First-principles data

compound & symmetry & system & functional & calculated energy band gap [eV] \\
\hline
Ge2Sn3Si3 & R3m & at 0.5 GPa & GGA-PBEsol & 0.00 \\